- δ-Pd2Al3 in P-3m1, no. 164: rSCAN mean atomic volume 16 A^3/atom
- cubic CsHgCl3 in Pm-3m, no. 221, +0.75% axial strain in the [110] direction: MACE-MPA-0 (machine-learned potential) E(ε) − E(0) 0.161 meV/atom, uniaxial stress (tension positive) 0.218 GPa
- tetragonal HfTiZr2O8 in I-42m, no. 121, +0.75% isotropic strain within the (001) plane: B3LYP calculated minimum direct band gap 5.488 eV
- orthorhombic PbZrO3 in Amm2, no. 38: HSEsol calculated minimum direct band gap 3.877 eV